The reaction Ru(dmbd)(CO)3 → Ru(dmbd)(CO)2* + CO* (Ru(dmbd)(CO)3 = tricarbonyl(2,3-dimethylbutadiene)ruthenium) at a full inhibitor layer of acetylacetone (enol) (bound by Hacac → C5H7O2* + ½ H2; 2.5 per nm²) on clean ruthenium (0001) surface (1.57 nm² slab cell, gas phase at 10 Pa) was studied in transition-state theory on r²SCAN+rVV10 (remark: not checked against measurements; from a constrained structure, not a true saddle; the inhibitors move aside, over an unknown barrier; the top may be a constrained point on the way into the layer; with estimated vibrations), where its log10(A / s⁻¹) for the reaction from the adsorbed state at 250 °C equals 12.1 and its log k (base 10, k in s⁻¹) for the surface reaction from the adsorbed state at 250 °C equals -5.3.
The reaction SiH3Me → SiCH5* + H* (SiH3Me = methylsilane) on dehydrated a-SiO2 (1.4 free OH nm⁻², strained and exposed Si) (1.45 nm² slab cell, gas phase at 10 Pa) was studied in transition-state theory on r²SCAN+rVV10 (remark: this method missed its lab check on sticking probabilities; one patch of a glass that a learned potential made; the slab has a lower form; with estimated vibrations), where its log10(A / s⁻¹) for the reaction from the adsorbed state at 250 °C equals 11.2 and its log k (base 10, k in s⁻¹) for the surface reaction from the adsorbed state at 250 °C equals 7.6.
Within transition-state theory on r²SCAN+rVV10, the reaction MoOCl4 → MoOCl3* + Cl* at a full inhibitor layer of acetylacetone (enol) (bound by Hacac → C5H7O2* + ½ H2; 2.7 per nm²), less one molecule per cell, on clean tungsten (110) surface (1.48 nm² slab cell, gas phase at 10 Pa) (remark: not checked against measurements; with estimated vibrations) is found to have a log10(A / s⁻¹) for the reaction from the adsorbed state at 400 °C of 13.2 and a log k (base 10, k in s⁻¹) for the surface reaction from the adsorbed state at 400 °C of 5.7.